SrMgP2O7 (space group #14)
functional: DFT-r2SCAN
crystallographic density D_x: 3.39 g/cm³
ΔE vs. competing phases: 0 meV/atom
cohesive energy: 5.65 eV/atom